Simulation summary

SnGeSi4N8 (R3m), neutral N vacancy (next to 3 Si and 1 Sn), 28-atom cell, from the pure elements; WC (remark: doubtful: it includes the strain energy of another functional's geometry); formation energy: 3.10 eV
W2MoGeSi5 (Fmm2), V_Si[0] center (next to 3 Ge, 3 Mo, 2 Si and 2 W), 27-atom cell, from the pure elements; PBEsol (remark: doubtful: it includes the strain energy of another functional's geometry); formation energy: 2.53 eV
Mg2CdZnO4 (P4/mmm), neutral O vacancy (next to 4 Mg and 2 Zn), 32-atom cell, from the pure elements; PBE+D4; formation energy: 5.45 eV
rutile IrO2, V_Ir[0] center, 24-atom cell, Ir-rich; r2SCAN (remark: doubtful: it includes the strain energy of another functional's geometry); formation energy: 3.79 eV
CdZnO2 (P3m1), neutral Cd vacancy (site 2 of 3), 36-atom cell, from the pure elements; PBEsol; formation energy: 4.78 eV
CdZn5S6 (P3m1), V_S[0] center (site 5 of 6), 36-atom cell, from the pure elements; PBEsol; formation energy: 3.70 eV
MgCdZn4O6 (Cm), V_Zn[0] center (site 3 of 4), 36-atom cell, from the pure elements; PW91 (remark: doubtful: it includes the strain energy of another functional's geometry); formation energy: 5.87 eV
GaS, V_S[0] center in a sheet, 36-atom cell, Ga-rich; SevenNet-l3i5 (machine-learned potential); formation energy: 0.80 eV
YScNb2O8 (P2), Nb_i[0] center, 24-atom cell, from the pure elements; MACE-MPA-0+D3(BJ) (machine-learned potential); formation energy: 2.83 eV
Ti8N5 (P-4m2), V_N[0] center (site 3 of 4), 26-atom cell, Ti-rich; LDA (remark: doubtful: it includes the strain energy of another functional's geometry); formation energy: 0.47 eV
ordered Hf0.25Zr0.25Ti0.5O2 (I-4), V_Ti[0] center (site 1 of 2), 24-atom cell, from the pure elements; r2SCAN (remark: doubtful: it includes the strain energy of another functional's geometry); formation energy: 15.67 eV
ordered Mg0.2Zn0.8O (I-4), V_Zn[0] center, 30-atom cell, from the pure elements; MACE-MPA-0 (machine-learned potential); formation energy: 4.49 eV
HfCoNiSi2 (I-4m2), V_Hf[0] center, 25-atom cell, from the pure elements; PBEsol; formation energy: 3.89 eV
LiZn (P4/mmm), V_Li[0] center, 32-atom cell, Zn-rich; PET-OMAD-S (machine-learned potential); formation energy: 0.78 eV
MnFeNi (P3m1), neutral Ni vacancy, 27-atom cell, from the pure elements; r2SCAN (remark: doubtful: it includes the strain energy of another functional's geometry); formation energy: -1.03 eV
ordered Mg0.75Zn0.25O (Pm-3m), V_Mg[0] center, 32-atom cell, from the pure elements; MACE-MPA-0 (machine-learned potential); formation energy: 6.10 eV
NbMo (Cmmm), Nb_Mo[0] center, under -1.5% of biaxial strain in the (100) plane, 32-atom cell, Nb-rich; PBE (remark: doubtful: it includes the strain energy of another functional's geometry); formation energy: 0.19 eV
ordered Zr0.25Ti0.75O2 (Pm), V_O[0] center (site 8 of 8), 24-atom cell, from the pure elements; LDA (remark: doubtful: it includes the strain energy of another functional's geometry); formation energy: 5.71 eV
SiGe (I-4m2), neutral Si vacancy (next to 4 Si), under -0.8% of biaxial strain in the (001) plane, 30-atom cell, Ge-rich; PBE (remark: doubtful: it includes the strain energy of another functional's geometry); formation energy: 3.17 eV
PtPdGe2 (Pmn21), neutral Pd vacancy, 32-atom cell, from the pure elements; r2SCAN (remark: doubtful: it includes the strain energy of another functional's geometry); formation energy: 1.51 eV
ZrTi3Si4 (Pm), neutral Zr-on-Ti antisite (site 2 of 3), 32-atom cell, from the pure elements; revTPSS (remark: doubtful: it includes the strain energy of another functional's geometry); formation energy: -0.21 eV
chalcopyrite Ga0.5Al0.5P, V_Al[0] center, 32-atom cell, from the pure elements; r2SCAN; formation energy: 5.30 eV
MnCo4Ni3 (P-4m2), V_Ni[0] center (next to 8 Co, 2 Mn and 2 Ni), 32-atom cell, from the pure elements; PET-OMat-S (machine-learned potential); formation energy: 1.87 eV
ordered W0.5Mo0.5S0.5Se1.5 (P3m1), Se_W[0] center, under -2% of biaxial strain in the (0001) plane, 24-atom cell, from the pure elements; PBE+D3(BJ); formation energy: 5.71 eV
NaBr (R-3m), V_Na[0] center, under +1.5% of biaxial strain in the (111) plane, 32-atom cell, Br-rich; PBE; formation energy: 0.97 eV
PbF2 (R-3m), V_Pb[0] center, under -3% of biaxial strain in the (111) plane, 24-atom cell, Pb-rich; PBEsol (remark: doubtful); formation energy: 4.81 eV
HfNbS4 (P-3m1), V_Hf[0] center, 24-atom cell, from the pure elements; revTPSS (remark: doubtful: it includes the strain energy of another functional's geometry); formation energy: 8.67 eV
Ga6P2AsSb3 (Pm), V_Ga[0] center (site 1 of 6), 24-atom cell, from the pure elements; PBEsol (remark: doubtful); formation energy: 1.62 eV
WRu (P-6m2), V_Ru[0] center, 36-atom cell, Ru-rich; RPBE (remark: doubtful: it includes the strain energy of another functional's geometry); formation energy: 2.60 eV
SnSi4Ge5 (I-4m2), neutral Si interstitial, 30-atom cell, from the pure elements; r2SCAN (remark: doubtful: it includes the strain energy of another functional's geometry); formation energy: 4.37 eV
ordered NbMoSe2.5Te1.5 (Pm), V_Se[0] center (site 5 of 5), 24-atom cell, from the pure elements; PBE (remark: doubtful: it includes the strain energy of another functional's geometry); formation energy: 2.31 eV
MgAg3 (I4/mmm), Mg_Ag[0] center (site 1 of 2), 32-atom cell, Ag-rich; PBEsol; formation energy: 0.57 eV